[r²SCAN+rVV10] amorphous HfO2 with 6.7 OH per nm², after adsorbing 6.7 HCl per nm², 1.20 nm² cell (remark: a rebuilt layer, which a real surface needn't reach; from a provisional projection; one patch of a glass that a learned potential made): mean ICOHP of the intact back bonds to O before the modification (lifted surface Hf bonded to 3 Cl of the added atoms) = -5.47 eV, mean ICOHP of the intact back bonds to O after the modification (lifted surface Hf bonded to 3 Cl of the added atoms) = -4.87 eV
[r²SCAN] LiNbO₃ (lithium niobium oxide) [R3c], (11-20) cleavage, LiNbO3-type structure, a corrugated cut whose sides interlock by 0.73 Å, with O outermost on both sides (remark: this cut was chosen for its relaxed work, and a flat one may break fewer bonds; on a k-mesh that may miss the band edges): calculated band gap (at a rigid opening of 1.4 Å) = 2.52 eV, calculated band gap (at a rigid opening of 1.9 Å) = 2.52 eV, calculated band gap (at a rigid opening of 2.6 Å) = 2.40 eV, calculated band gap (at a rigid opening of 3.6 Å) = 2.36 eV
[scalar-relativistic r²SCAN] tin–iridium neutral-atom pair in isolation, putative electronic ground state: highest occupied orbital energy (1.5 Å apart) = -4.82 eV, highest occupied orbital energy (1.6 Å apart) = -5.08 eV, highest occupied orbital energy (1.8 Å apart) = -5.07 eV, highest occupied orbital energy (2 Å apart) = -5.15 eV, highest occupied orbital energy (2.2 Å apart) = -4.98 eV
[r²SCAN+rVV10] short-circuited TiC(111)/Al₀.₆₇Sc₀.₃₃N(0001)/TiC(111) capacitor with a wurtzite film and C-terminated electrodes, 8 cation planes thick, ordered alloy with zigzag chains of the rarer cation, rock-salt TiC strained to fit the film, single domain, planes counted from the interface that the polarization points away from (remark: not checked against measurements; the electrode is strained by up to 7.1%; an electrode reconstructed; an interface reacted): mean cation Bader charge in cation plane 7 = 2.22 e, mean cation Bader charge in cation plane 8 = 2.22 e
[r²SCAN+rVV10] glassy Si₂N₂O, one N2 molecule, energetically preferred site in one glass model, centered 3.21 Å from the nearest atom of the unperturbed network, closest approach N–O at 3.08 Å (remark: not checked against measurements; a learned potential made the glass; for the intact gas, which may also react with the glass): solution energy (from the free gas, negative if bound) = -0.34 eV, zero-point correction to the solution energy = 0.03 eV
[r²SCAN + T-matrix and Boltzmann transport] GaSb (gallium antimonide), phosphorus substitutional on gallium (PGa), uncharged defects at 1E20/cm3, 300 K, relaxation-time approx. (remark: this method missed its lab check; rough, as its electronic state depends on the k-points): phonon frequency (below which 50% of the heat is carried) = 1.7 THz, phonon mean free path (below which 50% of the heat is carried) = 77 nm
[HSE] O vacancy with 2 N in place of 2 O beside it near the interface of amorphous HfO₂ on amorphous In₃GaZn₂O₈, 0.5 Å from interface 1 on the amorphous In₃GaZn₂O₈ side (remark: one site in one model; a metastable level; the glass itself may hold the carrier; this method missed its lab check): transition level above valence band of amorphous In3GaZn2O8 (+1/0) = 1.46 eV, transition level above valence band of amorphous In3GaZn2O8 (-1/-2) = 2.14 eV
[r²SCAN] a-InGaZnO₄ obtained at a quenching rate of 270 K ps⁻¹, O atom (bonded to 2 Ga and 1 Zn; 2.94 Å from the defect) at interstitial H (charge -1; as a hydroxyl; nearest metals Ga at 2.3 Å, Ga at 2.6 Å, In at 2.9 Å, Ga at 2.9 Å and Zn at 3.0 Å) (remark: not checked against measurements; a learned potential made the glass; metals trap two of the electrons, and in HSE06 such forms are almost never as stable as charge +1; includes a lasting rearrangement of the glass; without the cell's charged background, about 0.2 eV higher per unit of positive charge; with the core hole its sign may differ): initial-state O 1s binding-energy shift (relative to its element's mean in the defect-free film) = 0.06 eV, initial-state O 1s binding-energy shift (relative to the same atom without the defect) = -0.01 eV
[HSE] missing O atom near the interface of amorphous Al₂O₃ with amorphous SiO₂, 5.4 Å deep in the a-Al₂O₃ layer measured from interface 2, bonded to 2 Al (remark: one site in one model): net spin moment (charge state 0) = 0.00 μB, shortest distance across the vacancy, Al-Al (charge state 0) = 2.45 Å
[transition-state theory on optB88-vdW//r²SCAN+rVV10] clean Ru(0001) surface, HfI4 adsorbed on a full inhibitor layer of butylphosphonic acid (bound by BuPO3H2 → PC4H10O3* + ½ H2; 5.7 per nm²), less one molecule per cell,, 1.57 nm² surface unit cell (remark: not checked against measurements; the reference layer relaxed to a lower form; with estimated vibrations): log10 of the rate constant of molecular desorption in s⁻¹ (150 °C) = 11.2, log10 of the rate constant of molecular desorption in s⁻¹ (250 °C) = 12.4
[RPBE//rev-vdW-DF2] CO adsorbed on Rh(111) precovered with 4.0 CHC per nm², 1.01 nm² cell (remark: the same calculation in rev-vdW-DF2 missed its lab check on clean surfaces; the surface itself rearranges): adsorption energy (negative if bound) = -1.68 eV, change in adsorption energy from the clean surface (positive if weaker) = -0.09 eV
[rev-vdW-DF2] MoOF₃* on Mo(321) (remark: this method missed its lab check on binding energies): harmonic free energy of adsorption at 10 Pa (200 °C) = -3.76 eV, harmonic free energy of adsorption at 10 Pa (300 °C) = -3.44 eV, harmonic free energy of adsorption at 10 Pa (400 °C) = -3.13 eV
[B3LYP-D4/C-PCM with no outer waters] [Cr(C₂H₄NO₂)(H₂O)₄]²⁺(aq), octahedral, quartet, ligand bound by 1 amine N and 1 carboxyl O; ligand, in any protonation state: glycinate: O-H bond length of the most positive H = 0.974 Å, zero-point energy = 453.0 kJ/mol, coordination number of Cr = 6
[r²SCAN ΔSCF on r²SCAN+rVV10 geometries] silanol-terminated SiO₂ (α-cristobalite, (101) face) with 4.9 single ≡Si–OH sites per nm², In atom (in C2H6InO3; bonded to 2 O and C, and to 2 O of the surface) of the adsorbed product of the step O-InMe2* + O3 → O-InMe(OOOMe)* (earlier: InMe3 binds at O-H and loses Me as CH4), θ = 0.61 nm⁻² (remark: not checked against measurements; the product may have lower forms): core-level In 3d5/2 binding-energy shift (relative to In bonded to 3 C in gaseous InMe3) = 0.50 eV, initial-state part of the In 3d5/2 shift (relative to In bonded to 3 C in gaseous InMe3) = 1.03 eV, final-state (screening) part of the In 3d5/2 shift (relative to In bonded to 3 C in gaseous InMe3) = -0.53 eV
[r²SCAN] amorphous In-Zn oxide (In:Zn = 2:1), In atom (neighbours O at 2.13, 2.13, 2.14, 2.17 and 2.22 Å; nearest metal In at 3.19 Å; 2.17 Å from the defect) at an O vacancy (charge +1; the missing O was bonded to 3 In; nearest metals In at 1.9 Å, In at 2.1 Å, In at 2.2 Å, Zn at 3.5 Å and Zn at 3.6 Å) (remark: a learned potential made the glass; the structure isn't a minimum in HSE06; it may ionize in a larger cell; this form is never the stable one in HSE06): net s spin on the atom (in its PAW sphere) = 0.010 electrons, net p spin on the atom (in its PAW sphere) = 0.007 electrons, net d spin on the atom (in its PAW sphere) = 0.004 electrons
[transition-state theory on CCSD(T)//PBE0-D3(BJ)] gas-phase reaction Ti(OEt)4 + H2S → Ti(OEt)3(SH) + EtOH (remark: not checked against measurements; the saddle lies below the separated products; the barrier from the reactants' complex may be much higher): log10 of the rate per molecule in s⁻¹ under 100 Pa of the co-reactant (200 °C) = -1.6, log10 of the rate per molecule in s⁻¹ under 100 Pa of the co-reactant (300 °C) = -1.0, log10 of the rate per molecule in s⁻¹ under 100 Pa of the co-reactant (400 °C) = -0.6
[DD-PBE0 on HSE06 geometries] Si, native silicon interstitial (Siᵢ), charge -1, spin 1/2, about C2v symmetry, nucleus: Si with 4 Si at 2.34 to 2.35 Å, 3.98 Å from the atom with the most spin, mean of 4 alike (remark: probably depends on the cell's size; sensitive to the k-mesh; the isotropic part lacks core polarization): isotropic ²⁹Si hyperfine coupling a = -38.1 MHz, axial ²⁹Si hyperfine coupling b (A∥ = a + 2b) = -0.44 MHz
[HSE06 on r²SCAN+rVV10 geometries] zinc blende GaN with Ca on 8.33% of the cation sites and Ti on 8.33% of the cation sites, stress-free, one quasi-random Ga40Ca4Ti4N48 cell (remark: not checked against measurements): highest filled level relative to the wurtzite phase's (aligned at the anions) = 0.18 eV, lowest empty level relative to the wurtzite phase's (aligned at the anions) = -0.02 eV
[a collision-limit estimate on CCSD(T)//PBE0-D3(BJ)] gas-phase reaction Zr(SiMe3)(OMe)3 → Zr(OMe)3 + SiMe3 (remark: not checked against measurements): log10 of an upper bound on the high-pressure rate constant in s⁻¹ (200 °C) = -8.4, log10 of an upper bound on the high-pressure rate constant in s⁻¹ (300 °C) = -3.6, log10 of an upper bound on the high-pressure rate constant in s⁻¹ (400 °C) = -0.2
[HSE] α-Si3N4 [P31c], interstitial As, with the pure elements as reservoirs (remark: a lower state may be missing; not checked against measurements): formation energy with Fermi level in mid gap = 5.66 eV, most stable charge with Fermi level in mid gap = 0.00 e, formation energy with Fermi level at valence band top (charge +3) = 0.25 eV, formation energy with Fermi level at valence band top (charge +2) = 0.96 eV, formation energy with Fermi level at valence band top (charge +1) = 2.95 eV, formation energy with Fermi level at valence band top (charge 0) = 5.66 eV
[rev-vdW-DF2] SiI₂ on Si-terminated tetragonal MoSi₂(112) (remark: this method missed its lab check on binding energies; a pose with a barely broken bond is lower; some starts fell apart, so it may be short-lived): harmonic free energy of adsorption at 10 Pa (200 °C) = -1.02 eV, harmonic free energy of adsorption at 10 Pa (300 °C) = -0.75 eV, harmonic free energy of adsorption at 10 Pa (400 °C) = -0.48 eV
[ωB97X-D3(BJ)] gaseous WH2Cl4⁻, doublet, anion of: tetrachlorodihydridotungsten: zero-point energy = 0.554 eV, lowest harmonic wavenumber = 81 cm-1, highest harmonic wavenumber = 2134 cm-1
[HSE06 on r²SCAN geometries] amorphous mixed oxide of indium, gallium and zinc in the atomic proportions 2:3:1, Ga atom (bonded to 4 O; 3.91 Å from the defect) at an O vacancy holding two H (charge +2; as one H on metal and a hydroxyl; the missing O was bonded to 2 In, 1 Ga and 1 Zn; nearest metals Ga at 1.8 Å, In at 2.2 Å, Zn at 2.5 Å, In at 2.5 Å and In at 3.6 Å) (remark: such values missed their lab check; a learned potential made the glass): quadrupole coupling C_Q of ⁷¹Ga = -21.3 MHz
[rev-vdW-DF2//r²SCAN+rVV10] adsorbed InCl₃ on a bare α-Al₂O₃ (0001) surface, 0.73 intact molecules per nm² (remark: not checked against measurements; counts from the monomer, though the vapour can be largely dimers): adsorption energy (negative if bound) = -4.47 eV